When monoclinic GaHfZr2N4 (gallium hafnium zirconium nitride) (P2/m, monoclinic) is calculated with SevenNet-l3i5 (machine-learned potential), the enthalpy of formation is -1.19 eV/atom.

When orthorhombic intermetallic Ca2Pt2Li (Immm, orthorhombic) is calculated with PET-OMat-S (machine-learned potential), the enthalpy of formation is -0.84 eV/atom.

We ran MACE-MPA-0 (machine-learned potential) on tetragonal VMo5Si2 (vanadium molybdenum silicide) (P-4m2, tetragonal) and found that its B0 is 262 GPa.

When monoclinic intermetallic Co4Ag3Al (Cm, monoclinic) (spins ferromagnetic) is calculated with PBEsol, the atomic volume is 13.2 Å³ per atom.

We ran r2SCAN on orthorhombic intermetallic V11Co (Immm, orthorhombic) (-2.4% uniaxial strain along [001]) and found that its DOS within ~0.4 eV of EF is 1.199 states/eV per atom, its E_strain is 2.299 meV atom⁻¹ and its uniaxial stress (tension positive) is -2.780 GPa.

When HfSn4Se10 (P-3m1) is calculated with HSE06@PBE, the calculated minimum direct energy gap is 1.607 eV.

When monoclinic Li3BiO4 (lithium bismuth oxide) (P2/c, monoclinic) is calculated with r2SCAN, the calculated band-gap energy is 2.09 eV.

When orthorhombic intermetallic AgAu4PdSn2 (Pmm2, orthorhombic) is calculated with PBEsol, the calculated band-gap energy is 0.00 eV.

When C8H8N18O8 (P-1) (-1% biaxial strain in the (001) plane) is calculated with LDA, the me* is 8.20 m0.

When LuMgF5 (C2/c) is calculated with r2SCAN, the me* is 0.55 m0.

We ran vdW-DF2 on monoclinic C1 Se8 Si3 (C2, monoclinic) and found that its enthalpy of formation is 0.01 eV/atom.

We ran r2SCAN on Cr2Fe3Co2 (Cm) (remark: doubtful: it relaxed to a cell whose proportions differ from the given one's by over 8%) and found that its magnetic moment per atom is 1.52 μB per atom.

When tetragonal Ta4N5 (tantalum nitride) (I4/m, tetragonal) (-4.5% uniaxial strain along [100]) is calculated with PBEsol, the atomic volume is 10.7 Å³ per atom.

When cubic intermetallic Cr6SnPb (Pm-3, cubic) is calculated with MACE-MPA-0 (machine-learned potential), the B0 is 145 GPa.

We ran r2SCAN+SOC on tetragonal Au4Pd4Ge (gold palladium germanide) (I4/mmm, tetragonal) and found that its enthalpy of formation is -0.12 eV/atom.

We ran SevenNet-l3i5 (machine-learned potential) on In4Ga3N6Sb (R3m) and found that its atomic volume is 16.2 Å³ per atom.

We ran HSE06 on Sc3P2Bi (P63/mmc) (-3% uniaxial strain along [0001]) (remark: doubtful: the average over energy may be far from the value at the Fermi level itself, and can even change the other way) and found that its DOS within ~0.4 eV of EF is 0.270 states/eV per atom.

We ran rev-vdW-DF2 on orthorhombic TaCoSe5 (tantalum cobalt selenide) (Cmcm, orthorhombic) and found that its DOS within ~0.4 eV of EF is 0.672 states/eV per atom.

When orthorhombic Cd3HgTe4 (cadmium mercury telluride) (Pmm2, orthorhombic) is calculated with HSE06, the a-axis lattice constant is 4.643 Å, the lattice parameter b is 9.281 Å, the c-axis length is 6.560 Å, the density ρ is 6.157 g/cm3 and the average nearest-neighbor distance is 2.841 Å.

When monoclinic YScTl2S4 (yttrium scandium thallium sulfide) (P2/m, monoclinic) is calculated with r2SCAN, the me* is 0.79 m0.

When Si3As4 (P-43m) (-1.5% uniaxial strain along [111]) is calculated with PBEsol (remark: without LO-TO splitting), the maximum zone-center phonon frequency (no LO-TO splitting) is 427 cm-1.

When tetragonal Br2 Cs2 I4 Nb1 (I4/mmm, tetragonal) is calculated with r2SCAN, the DOS within ~0.2 eV of EF is 1.100 states/eV per atom.

When tetragonal Mg1 N1 Pb2 Sb1 (P4/mmm, tetragonal) is calculated with r2SCAN, the DOS within ~0.2 eV of EF is 0.310 states/eV per atom.

When defect chalcopyrite HgIn2Te4 (I-4) is calculated with r2SCAN, the enthalpy of formation is -0.41 eV/atom.